DFT results

Calculations on ordered FeAl0.25Ga0.75Ge in I4mm with PBEsol yield a volume of 14.0 Å³ per atom.
With r²SCAN, we obtain for Ta2NbRu in Fm-3m a volume of 16.6 Å³ per atom.
With SevenNet-l3i5 (machine-learned potential), we obtain for PbSc2RuO6 in R3 a volume of 13.0 Å³ per atom.
Calculations on ordered Mg0.2Hg0.6Zn0.2Te in R3m ([11-20] axis strained uniaxially by -1.2%) with PBEsol yield a volume of 32.8 Å³ per atom.